triclinic C17H16BrNO3S (P-1)
functional: r2SCAN+rVV10
average volume per atom: 10 Å^3/atom

orthorhombic CaB3O5(OH) (Pna21)
functional: r²SCAN
average volume per atom: 9 Å^3/atom

tetragonal LaPt2In2 (I4/mmm)
functional: r²SCAN
average volume per atom: 23 Å^3/atom

NaTcRhP2 (I-4m2)
functional: r²SCAN
average volume per atom: 16 Å^3/atom

monoclinic Pb2Mn(BO3)2 (C2/m)
functional: r2SCAN+U
average volume per atom: 12 Å^3/atom

orthorhombic CaAcAsH2 (Cmcm)
functional: r²SCAN
average volume per atom: 20 Å^3/atom

monoclinic GeSCl (Cm)
functional: r2SCAN+rVV10
average volume per atom: 26 Å^3/atom

orthorhombic Sr5Sn2Bi6 (Pbam)
functional: r2SCAN+rVV10
average volume per atom: 36 Å^3/atom

orthorhombic Rb2ReO2F4 (Cmc21)
functional: r²SCAN
average volume per atom: 17 Å^3/atom

hexagonal ordered Hf0.5Zr0.5Mn2 (P63mc)
functional: r²SCAN
average volume per atom: 16 Å^3/atom

rhombohedral ordered YGa1.5Al1.5 (R-3m)
functional: r²SCAN
average volume per atom: 19 Å^3/atom

monoclinic V5Al8 (Cm)
functional: r²SCAN
average volume per atom: 15 Å^3/atom